Calculated properties

Calculations on Hf0.5Zr0.5O2 (polar orthorhombic, No. 29) doped with Sr and W on 6.25% and 6.25% of the cation sites respectively (stress-free, one quasi-random Hf14Zr14Sr2W2O64 cell, uniform polarization reversal through the tetragonal structure) with r2SCAN+rVV10 yield an anion switching displacement relative to the cations (mean) of 0.549 Å and an average effective charge carried by an anion during switching of -1.97 e.